Calculated properties

[MACE-MPA-0 (machine-learned potential)] Pt5Ag7 (space group Pm), neutral Pt-on-Ag antisite (Pt(Ag)) (site 3 of 7), supercell of 36 atoms, under platinum-rich conditions: E_form = 0.14 eV
[hybrid DFT (HSE06)] LiCoPO4 (space group C2/c), neutral Co-on-Li antisite, 42-atom cell, from the pure elements (remark: doubtful: it includes the strain energy of another functional's geometry): E_form = 3.47 eV
[BEEF-vdW] ordered NbGa1.5Al1.5 (space group P-4m2), neutral Ga-on-Nb antisite (Ga(Nb)), supercell size: 32 atoms, reference: pure elements: E_form = 3.00 eV
[vdW-DF2] SrBiVO5 (space group P-1), neutral vanadium vacancy (Vac(V)), supercell size: 32 atoms, reference: pure elements (remark: doubtful: it includes the strain energy of another functional's geometry): E_form = 12.17 eV
[PET-OMat-S+D3(BJ) (machine-learned potential)] KSrBrI2 (space group Cmcm), neutral K-on-Sr antisite (K(Sr)), supercell size: 30 atoms, reference: pure elements: E_form = 2.20 eV
[hybrid DFT (HSE06)] ScAl5N6 (space group P3m1), neutral Al vacancy (V(Al)) (site 3 of 5), supercell size: 48 atoms, reference: pure elements: E_form = 9.35 eV
[HSE06+D3(BJ)] Zr4SnSe5Te5 (space group P3m1), neutral Se vacancy (site 1 of 5), 45-atom cell, from the pure elements (remark: doubtful: it includes the strain energy of another functional's geometry): E_form = 4.09 eV
[optB88-vdW] Sn2GeSi (space group Cm), neutral Ge vacancy (next to 4 Sn), 24-atom cell, from the pure elements (remark: doubtful: it includes the strain energy of another functional's geometry): E_form = 0.99 eV
[DFT (r2SCAN)] ScPtAl (space group Pnma), neutral Al self-interstitial (Al(i)), supercell size: 24 atoms, reference: pure elements: E_form = 2.03 eV
[PET-OMat-S (machine-learned potential)] GaAl6As6Sb (space group R3m), neutral Ga-on-As antisite (site 6 of 6), 42-atom cell, from the pure elements: E_form = 2.68 eV
[PET-OMat-S (machine-learned potential)] BeNi2Si (space group P4/mmm), neutral Be vacancy (V(Be)), supercell size: 32 atoms, reference: pure elements: E_form = 1.31 eV
[DFT (r2SCAN)] Sc4TiN5 (space group I4/mmm), neutral Sc vacancy (V(Sc)) (site 2 of 2), supercell size: 50 atoms, reference: pure elements: E_form = 5.79 eV
[r²SCAN+SOC] Hf4N5 (space group I4/m), neutral N vacancy (V(N)) (4-fold site), supercell of 36 atoms, under nitrogen-rich conditions (remark: doubtful: it includes the strain energy of another functional's geometry): E_form = 3.81 eV
[hybrid DFT (HSE06)] BaVAsO6 (space group P312), neutral Li interstitial defect (Li(i)), supercell size: 27 atoms, reference: pure elements (remark: doubtful: it includes the strain energy of another functional's geometry): E_form = -2.33 eV
[r²SCAN+rVV10] SiGe (space group R3), neutral Ge-on-Si antisite (next to 2 Ge and 2 Si), 32-atom cell, Ge-rich: E_form = 0.32 eV
[MS1] Nb2FePtSn2 (space group I-42d), neutral Nb vacancy, 24-atom cell, from the pure elements (remark: doubtful: it includes the strain energy of another functional's geometry): E_form = 2.52 eV
[hybrid DFT (HSE06)] nickel perrhenate (space group P-3m1), neutral Ni-on-Re antisite (Ni(Re)), supercell size: 33 atoms, reference: pure elements (remark: doubtful: it includes the strain energy of another functional's geometry): E_form = 10.84 eV
[DFT (r2SCAN)] Sr14CaMg (space group P4/mmm), neutral Sr vacancy (V(Sr)) (site 2 of 5), supercell size: 32 atoms, reference: pure elements: E_form = 1.07 eV
[hybrid DFT (HSE06)] ScZrZn2 (space group P4/mmm), neutral Sc-on-Zn antisite, 32-atom cell, from the pure elements (remark: doubtful: it includes the strain energy of another functional's geometry): E_form = 1.70 eV
[DFT (r2SCAN)] Ba2MgBiO6 (space group Fm-3m), neutral H interstitial, 30-atom cell, from the pure elements: E_form = -1.98 eV
[DFT (r2SCAN)] SrCuSi3 (space group I4mm), neutral Sr vacancy (V(Sr)), supercell size: 25 atoms, reference: pure elements (remark: doubtful): E_form = 3.15 eV
[OFR2] ScInTe2 (space group R3m), neutral H interstitial defect (H(i)), supercell size: 28 atoms, reference: pure elements (remark: doubtful: it includes the strain energy of another functional's geometry): E_form = 0.36 eV
[hybrid DFT (HSE06)] Na2ScAgCl6 (space group R3), neutral Cl vacancy (V(Cl)) (site 1 of 2), supercell size: 30 atoms, reference: pure elements (remark: doubtful: it includes the strain energy of another functional's geometry): E_form = 4.51 eV
[DFT-LDA] ordered Mg0.5Hg0.5S (space group R-3m), neutral Mg-on-Hg antisite (Mg(Hg)), supercell size: 28 atoms, reference: pure elements (remark: doubtful: it includes the strain energy of another functional's geometry): E_form = -1.13 eV
[WC] Mn3Ge (space group I4/mmm), neutral Mn-on-Ge antisite (Mn(Ge)), supercell of 32 atoms, under manganese-rich conditions (remark: doubtful: it includes the strain energy of another functional's geometry): E_form = 0.14 eV
[DFT (r2SCAN)] Pd2Au5Zn (space group Pbam), neutral Zn vacancy (V(Zn)), supercell size: 32 atoms, reference: pure elements: E_form = 1.71 eV
[hybrid DFT (HSE06)] InGa5AlAs7 (space group R3m), neutral As vacancy (V(As)) (site 1 of 7), supercell size: 42 atoms, reference: pure elements (remark: doubtful: it includes the strain energy of another functional's geometry): E_form = 3.95 eV
[r²SCAN+SOC] MgPd5Ga2 (space group I4/mmm), neutral Mg-on-Ga antisite (Mg(Ga)), supercell size: 32 atoms, reference: pure elements: E_form = -0.07 eV
[r²SCAN+rVV10] Y2MnNi3Ga4 (space group P-4m2), neutral Ga vacancy (site 2 of 3), 30-atom cell, from the pure elements (remark: doubtful: it includes the strain energy of another functional's geometry): E_form = 2.03 eV
[DFT (PBEsol)] Ta6AlGe (space group Pm-3), neutral Ge-on-Ta antisite, 32-atom cell, from the pure elements: E_form = -0.28 eV
[r²SCAN+D3(BJ)] InGaAsSb (space group P-4m2), neutral Cu interstitial defect (Cu(i)), supercell size: 32 atoms, reference: pure elements: E_form = 1.57 eV
[DFT (r2SCAN)] ScRh2Si (space group I4/mmm), neutral Rh-on-Si antisite (Rh(Si)), supercell size: 32 atoms, reference: pure elements: E_form = 0.96 eV